DFT results

## Cu (111), bare, tetrakis(dimethylamido)molybdenum adsorbed, simulation cell cross-section 0.88 nm²
transition-state theory on rev-vdW-DF2//r²SCAN+rVV10 results
remark: this method missed its lab check on desorption; crowded by its periodic images
Arrhenius activation energy E_a,des for desorption of the intact molecule, T = 250 °C: 1.11 eV
log10 of the rate coefficient for molecular desorption in s⁻¹ at 150 °C: 8.3
log10 of the rate coefficient for molecular desorption in s⁻¹ at 250 °C: 10.9
log10 of the rate coefficient for molecular desorption in s⁻¹ at 350 °C: 12.6

## amorphous SiO2 of ordinary density, built by bond switching, one NH3 molecule, at one cell's bottleneck, in a ring of 7 Si and 7 O atoms, centred 2.33 Å from the nearest atom of the undisturbed glass, closest contact H to O 1.99 Å, at the transition state
r²SCAN+rVV10 results
remark: the glass is a bond-switching model
highest harmonic frequency of the guest (host atoms fixed): 3650 cm^-1
harmonic vibrational frequency of the guest's 2nd highest mode with the glass atoms frozen: 3630 cm^-1
3rd highest guest harmonic frequency in the frozen-host approximation: 3530 cm^-1
guest harm. vib. freq. (4th highest, glass fixed): 1670 cm^-1
guest harm. vib. freq. (5th highest, glass fixed): 1650 cm^-1
guest harm. vib. freq. (6th highest, glass fixed): 1160 cm^-1

## atomic chlorine adsorbed on RhAl(110) exposing both Al and Rh atoms
detailed balance with unit sticking on rev-vdW-DF2 results
remark: this method missed its lab check on binding energies
log10 of the desorption rate constant in s⁻¹ at 200 °C: -23.1
log10 of the desorption rate constant in s⁻¹ at 300 °C: -16.6
log10 of the desorption rate constant in s⁻¹ at 400 °C: -12.0

## silicon-I, S–O defect pair (S_Si–O_i), charge +1, spin 1/2, about C1 symmetry, nucleus: Si with 4 Si at 2.35 to 2.36 Å, 5.78 Å from the atom with the most spin
HSE results
remark: the isotropic part lacks core polarization
isotropic hyperfine interaction with the ²⁹Si nucleus: -27.6 MHz
²⁹Si anisotropic HFCC A_aniso (A∥ = A_iso + 2A_aniso): -1.88 MHz

## solid Zn2(C8H18NO)2(Et)2 (C8H18NO has SMILES CC(CC(C)(C)[O-])N(C)C), molecular solid, space group: P-1, formula units per primitive cell: 1
rev-vdW-DF2 results
remark: this method missed its lab check on differences between like compounds; melting and decomposition are ignored; this method overstates metal-organics' vapor pressures, on average over tenfold; this functional's sublimation energies depend on the pseudopotentials
log₁₀[p_vap(25 °C)/Pa]: -6.2
log₁₀[p_vap(125 °C)/Pa]: -0.1
log₁₀[p_vap(175 °C)/Pa]: 1.9
log₁₀[p_vap(225 °C)/Pa]: 3.5
sublimation point at 1 Torr: 454 K

## the reaction Ir(CH2CHCCH2)(Cp)* → Ir(Cp)* + CH2CHCCH2* on Ir(211)
r²SCAN+rVV10//rev-vdW-DF2 results
remark: this method puts whole depositions too far uphill
Δ_rE for separately adsorbed species: -0.38 eV

## zinc-blende GaAs in F-43m, K on Ga's site, charge -2, K relaxed off the site, no free-carrier scattering, 1e20 defects/cm³
PBEsol (partly with r²SCAN force constants) + T-matrix and Boltzmann transport results
remark: the same calculation in r2SCAN missed its lab check on dopants that give free carriers; from a small supercell, whose images affect the defect strongly; rough, as an atom is too loosely held to be harmonic
mode-averaged phonon scattering rate at 0.5 THz due solely to defect-induced mass disorder: 0.0026 ns⁻¹
mode-averaged phonon scattering rate at 1 THz due solely to defect-induced mass disorder: 0.050 ns⁻¹
mode-averaged phonon scattering rate at 1.5 THz due solely to defect-induced mass disorder: 0.41 ns⁻¹
mode-averaged phonon scattering rate at 2 THz due solely to defect-induced mass disorder: 2.9 ns⁻¹
mode-averaged phonon scattering rate at 3 THz due solely to defect-induced mass disorder: 14 ns⁻¹
mode-averaged phonon scattering rate at 4 THz due solely to defect-induced mass disorder: 1.9 ns⁻¹

## ML GaTe (GaSe prototype) atop polar ML α-In2Se3, 1×1 on 1×1 cells, the polar layer strained to fit, the polar layer's dipole away from GaSe-type GaTe, which lies on its sixfold side
rev-vdW-DF2 results
remark: not checked against measurements
layer-layer binding energy: 18.75 meV/Å²
interlayer gap Δz between the interfacial atomic planes: 3.010 Å
electrostatic potential jump across the slab, top minus bottom vacuum: -0.675 V

## the gas-phase dissociative electron attachment e⁻ + SnH3(OiPr) → SnH3 + OiPr⁻
PBE0-D3(BJ)//ωB97X-D3(BJ) results
remark: not checked against measurements
reaction threshold energy from thermochemistry at 0 K: 1.52 eV

## amorphous In-Ga-Zn oxide (In:Ga:Zn = 3:1:1), O atom (of a hydroxyl; neighbours Ga at 1.94 Å (which has 4 O), Zn at 2.06 Å (4 O); H at 0.972 Å; 0.97 Å from the defect) at interstitial H (charge +1; as a hydroxyl; nearest metals Ga at 2.4 Å, Zn at 2.7 Å, Zn at 2.8 Å, Zn at 2.9 Å and Ga at 3.0 Å), 1 eV broadening, energy scale calibrated to ZnO's measured peak
r²SCAN with a full core hole results
remark: such values missed their lab check; a learned potential made the glass
X-ray absorption onset E_onset at the O K edge (0.25 Mb criterion): 533.86 eV
O K-edge XAS centroid (528–548 eV): 539.23 eV
O K-edge XANES peak energy (peak 1 of 3): 535.4 eV
O K-edge photoabsorption peak location (no. 2 of 3): 537.3 eV
energy of the 3rd of 3 peaks in the O K-edge XAS spectrum: 542.4 eV

## amorphous InGaZnO4 (cooled at 3 K/ps), 13 O atoms (those within 4 Å of the defect) at an O vacancy (charge 0; the missing O was bonded to 1 Ga and 3 Zn; nearest metals Ga at 1.6 Å, Zn at 1.8 Å, Zn at 1.8 Å, Zn at 3.1 Å and Ga at 3.4 Å)
r²SCAN results
remark: not checked against measurements; a learned potential made the glass
mean initial-state ΔE_B(O 1s) relative to the same atoms with no defect: 0.01 eV

## HfZrO4 in Pc, Cu on Hf's site, polar orthorhombic phase, Hf and Zr in alternate (001) planes, charge -2, spin 1/2, about C1 symmetry, nucleus: Zr with 7 O at 2.02 to 2.37 Å, 3.62 Å from the atom with the most spin
DD-PBE0 on HSE06 geometries results
remark: hardly checked against measurements for such a metal; the isotropic part is numerically unsure by about 3 MHz; the isotropic part lacks core polarization
isotropic ⁹¹Zr HFCC: -1.53 MHz